Relaxed structures from a DFT study of interstitial As in SiC (P63mc)

They can include metastable forms and reference structures, such as a clean host or a free molecule. Learned potentials proposed many of the starting structures, and made any amorphous part.

A periodic cell (AsC48Si48, charge +1), relaxed in DD-RSH-CAM with forces of up to 0.29 eV/Å left:
97
Lattice="0 0 10.0772 9.2335 5.3309 0 0 10.6619 0" pbc="T T T"
Si 4.63 2.708 0.021
Si 6.176 5.376 0.007
Si 1.542 8.018 0.018
Si 3.08 10.685 0.022
Si 7.688 13.363 0.025
C 1.538 2.668 1.797
C 3.107 5.387 1.845
C 7.604 8.094 1.757
C 9.199 10.715 1.83
C 4.611 2.713 1.904
C 6.168 5.377 1.896
C 9.232 5.37 1.879
C 1.534 8.027 1.902
C 4.601 8.044 1.88
C 3.072 10.693 1.907
C 6.128 10.722 1.877
C 7.688 13.375 1.906
Si 1.534 4.47 2.211
Si 9.138 7.202 2.284
Si 3.075 1.806 2.52
Si 4.63 4.489 2.516
Si 7.708 4.496 2.534
Si 3.076 7.146 2.514
Si 6.138 7.162 2.493
Si 1.533 9.805 2.533
Si 4.61 9.812 2.519
Si 7.657 9.834 2.477
Si 6.148 12.49 2.524
Si 9.223 12.478 2.514
C 8.825 7.448 4.024
As 1.506 4.396 4.423
C 4.703 4.484 4.417
C 7.733 4.486 4.432
C 3.114 7.137 4.413
C 6.096 7.154 4.397
C 1.615 9.675 4.423
C 4.624 9.792 4.408
C 7.562 9.916 4.388
C 3.239 12.398 4.423
C 6.177 12.511 4.414
C 9.212 12.505 4.418
C 0.472 1.424 4.783
Si 6.221 5.393 5.042
Si 4.607 8.047 5.035
Si 7.514 8.177 5.01
Si 3.115 10.623 5.04
Si 6.078 10.764 5.037
Si 7.688 13.387 5.048
Si 4.689 2.719 5.053
Si 3.321 5.464 5.143
Si 1.571 7.949 5.054
Si 8.971 10.828 5.14
Si 0.094 10.416 5.171
Si 1.818 2.407 5.319
C 4.642 2.706 6.94
C 6.176 5.37 6.926
C 1.55 8.004 6.94
C 4.621 8.033 6.918
C 7.709 8.03 6.881
C 3.084 10.681 6.93
C 6.141 10.712 6.919
C 7.699 13.357 6.938
C 3.128 5.378 6.989
C 0.019 10.612 7.022
C 9.202 10.714 6.977
C 1.615 2.673 7.099
Si 0.008 3.583 7.541
Si 7.718 6.24 7.544
Si 6.148 8.936 7.534
Si 3.146 3.603 7.623
Si 6.176 3.596 7.574
Si 1.552 6.251 7.572
Si 4.665 6.278 7.589
Si 0.007 8.861 7.62
Si 3.084 8.905 7.57
Si 1.556 11.52 7.627
Si 4.612 11.589 7.574
Si 7.659 11.599 7.593
C 7.707 6.262 9.436
C 6.129 8.948 9.404
C 9.232 8.919 9.423
C 3.112 3.605 9.481
C 6.166 3.6 9.466
C 1.546 6.247 9.455
C 4.652 6.275 9.46
C 0.001 8.887 9.49
C 3.073 8.915 9.461
C 1.549 11.547 9.477
C 4.602 11.597 9.463
C 7.667 11.6 9.461
Si 1.556 2.678 10.008
Si 7.655 8.059 9.997
Si 9.209 10.706 10.028
Si 0 0.014 10.072
Si 3.114 5.388 10.051
Si 4.618 8.046 10.073
Si 6.134 10.709 10.072
